Calculated properties

[r2SCAN] HBO2 (space group Cc): elastic shear modulus = 78 GPa, E-modulus = 173 GPa
[r2SCAN] chalcopyrite AgAlS2 (space group I-42d): elastic shear modulus = 21 GPa, E-modulus = 56 GPa
[r2SCAN+D4] delafossite copper gallium oxide (space group No. 166): elastic shear modulus = 67 GPa, E-modulus = 179 GPa
[PBEsol] orthorhombic TbNiAl₂ (space group No. 63): elastic shear modulus = 57 GPa, E-modulus = 143 GPa
[r2SCAN] rhombohedral Ac₂CTe (space group No. 166): elastic shear modulus = 37 GPa, E-modulus = 93 GPa
[r2SCAN] LiBe2BO4 (space group I-4): elastic shear modulus = 140 GPa, E-modulus = 344 GPa
[r2SCAN+rVV10] tetragonal ZnSiBi₂ (space group No. 122): elastic shear modulus = 25 GPa, E-modulus = 64 GPa
[r2SCAN] orthorhombic MoNCl (space group No. 59): elastic shear modulus = 31 GPa, E-modulus = 76 GPa
[r2SCAN] monoclinic Nb₆C₅N (space group No. 12): elastic shear modulus = 198 GPa, E-modulus = 489 GPa
[r2SCAN+rVV10] cubic WSBr (space group No. 216): elastic shear modulus = 43 GPa, E-modulus = 107 GPa
[PBEsol] hexagonal LiRu₇Rh₄ (space group No. 187): elastic shear modulus = 122 GPa, E-modulus = 314 GPa
[r2SCAN] PtBe4Al (space group R-3m): elastic shear modulus = 125 GPa, E-modulus = 298 GPa
[r2SCAN] monoclinic CaSb₂O₄ (space group No. 12): elastic shear modulus = 16 GPa, E-modulus = 39 GPa
[r2SCAN] Fe3Ni3B2 (space group P21): elastic shear modulus = 94 GPa, E-modulus = 245 GPa
[r2SCAN] orthorhombic TaAlSi (space group No. 43): elastic shear modulus = 104 GPa, E-modulus = 260 GPa
[r2SCAN] Co2Si3P (space group P-4m2): elastic shear modulus = 66 GPa, E-modulus = 175 GPa